DFT results

Calculations on RuTiSi in Pnma, no. 62 with r2SCAN + SOC (remark: The undoped crystal's own electrons and holes change the coefficient by 10 μV/K or more up to 10²¹ per cm³ at 300 K, up to 10²¹ at 600 K and up to 10²¹ at 900 K, and the second set's often at heavier doping and lower temperature too. Those values, of which some even have their sign reversed, hang on the overlap, and on giving electrons and holes the same relaxation time. HSE06 gives these bands no gap) yield an intrinsic σ/τ at 300 K of 37 ×10¹⁸ per Ω m s, an intrinsic σ/τ at 600 K of 42 ×10¹⁸ per Ω m s and an intrinsic σ/τ at 900 K of 50 ×10¹⁸ per Ω m s.
With r2SCAN meta-GGA, we obtain for NbNa3O4 in C2/m, no. 12 a band center of the strongest IR absorption of 657 cm⁻¹, an intensity of the strongest infrared line of 648 km/mol, a total integrated IR intensity of 4729 km/mol and a highest longitudinal-optic (LO) polar mode frequency of 775 cm⁻¹.
With r2SCAN meta-GGA, we obtain for WC-type ZrTe (at a temperature of 600 K) (remark: metallic, and in good metals electrons carry most of the heat; the lattice part leaves out scattering by electrons, so may be too high) a phononic part of the thermal conductivity for heat flow along the crystallographic a axis of 9.2 W/mK, a lattice thermal conductivity along the b axis of 9.2 W/mK and a c-axis lattice thermal conductivity of 18 W/mK.
With r2SCAN + SOC, we obtain for electrons in L12 ScAl3 in Pm-3m (remark: The undoped crystal's own electrons and holes change the coefficient by 10 μV/K or more up to 10²⁰ per cm³ at 300 K, up to 10²¹ at 600 K and up to 10²¹ at 900 K, and the second set's often at heavier doping and lower temperature too. Those values, of which some even have their sign reversed, hang on the overlap, and on giving electrons and holes the same relaxation time. r2SCAN can close a real gap. HSE06 gives these bands no gap) a thermopower at 300 K for a doping level of 1e+18 cm⁻³ of 1 uV/K, a thermopower at 300 K for a doping level of 1e+19 cm⁻³ of 1 uV/K, a thermopower at 300 K for a doping level of 1e+20 cm⁻³ of 1 uV/K and a thermopower at 300 K for a doping level of 1e+21 cm⁻³ of 1 uV/K.
With HSE06 + SOC, we obtain for AgLaBaTe2Se in Cmcm, no. 63 an intrinsic carrier conc. (T = 900 K) of 7.6e+15 per cm³.
With r2SCAN+rVV10 and r2SCAN, we obtain for Bi2SrBa2 in Cmc2_1, no. 36 an electron polaron coupling constant α of 1.17, an electron-polaron binding energy Eb of 14 meV, an effective mass of the electron polaron of 0.42 m₀ and an effective LO phonon energy ħω_LO of 12 meV.
With r2SCAN and r2SCAN+rVV10, we obtain for ordered Cd0.875Zn0.125Te in F-43m, no. 216 a largest component of the Pockels tensor of 6.12 pm/V, a largest product of the cubed refractive index and the Pockels coefficient of 127 pm/V, a maximum electro-optic figure of merit n³r/ε (ε along the field) of 12.1 pm/V and an optical refractive index of 2.749.
Calculations on free carriers (electrons) in Ac2O3 in P-3m1, no. 164 with HSE06 + SOC yield a thermopower at 300 K for a doping level of 1e+18 cm⁻³ of -346 uV/K, a thermopower at 300 K for a doping level of 1e+19 cm⁻³ of -162 uV/K, a thermopower at 300 K for a doping level of 1e+20 cm⁻³ of -52 uV/K and a thermopower at 300 K for a doping level of 1e+21 cm⁻³ of -68 uV/K.
With r2SCAN meta-GGA, we obtain for TiGa2MgO6 in R3, no. 146 an ε∞ of 4.38, an ionic permittivity of 13.0, an optical refractive index of 2.09, a double refraction of 0.072, a reflectance in the transparent region below the gap of 0.125 and an electronic contribution to the polarizability of 12.6 Å³ per formula unit.
Calculations on free carriers (electrons) in As2Te2S in P-1, no. 2 with HSE06 + SOC yield a thermopower at 900 K for a doping level of 1e+18 cm⁻³ of -397 uV/K, a thermopower at 900 K for a doping level of 1e+19 cm⁻³ of -430 uV/K, a thermopower at 900 K for a doping level of 1e+20 cm⁻³ of -246 uV/K and a thermopower at 900 K for a doping level of 1e+21 cm⁻³ of -61 uV/K.
Calculations on holes in La5B4N9 in Pbcm with r2SCAN + SOC yield a thermopower at 600 K for a doping level of 1e+18 cm⁻³ of 685 uV/K, a thermopower at 600 K for a doping level of 1e+19 cm⁻³ of 486 uV/K, a thermopower at 600 K for a doping level of 1e+20 cm⁻³ of 290 uV/K and a thermopower at 600 K for a doping level of 1e+21 cm⁻³ of 102 uV/K.
With DFT (PBEsol), we obtain for PtNi2 in Cmcm, no. 63 a resistivity at 300 K with current parallel to a of 3.4 μΩ-cm, an electrical resistivity along the b axis at 300 K of 4.8 μΩ-cm and a resistivity parallel to c at 300 K of 4.9 μΩ-cm.
With r2SCAN + SOC, we obtain for holes in CuLaBaSe3 in Cmcm, no. 63 a largest ratio of power factor to scattering time at 300 K of 6.0 ×10¹⁰ W/(m K² s), a largest ratio of power factor to scattering time at 600 K of 16 ×10¹⁰ W/(m K² s) and a largest ratio of power factor to scattering time at 900 K of 26 ×10¹⁰ W/(m K² s).
With r2SCAN meta-GGA, we obtain for CdAl2SeS3 in P1 (at 600 K) a lattice thermal conductivity along the a axis within a single 100 nm grain of 1.7 W/mK, an intragranular κ_lat along the b axis (grain size 100 nm) of 1.6 W/mK and a c-axis lattice thermal conductivity of a single 100 nm grain of 1.8 W/mK.
With r2SCAN + SOC, we obtain for SnCdAg2Se3S in Cm, no. 8 (remark: The undoped crystal's own electrons and holes change the coefficient by 10 μV/K or more up to 10¹⁹ per cm³ at 600 K and up to 10²⁰ at 900 K, and the second set's often at heavier doping and lower temperature too. Those values, of which some even have their sign reversed, hang on the gap, and on giving electrons and holes the same relaxation time. r2SCAN usually makes a gap too narrow. HSE06 gives these bands a gap of 0.81 eV) a Seebeck coefficient α at 300 K without doping of -321 uV/K, a Seebeck coefficient α at 600 K without doping of -165 uV/K and a Seebeck coefficient α at 900 K without doping of -113 uV/K.
Calculations on BaZrN2 in P4/nmm (at 300 K) with r2SCAN meta-GGA yield a frequency below which phonons contribute 50% of κL in 100 nm grains of 115 cm⁻¹ and a frequency below which phonons contribute 90% of κL in 100 nm grains of 476 cm⁻¹.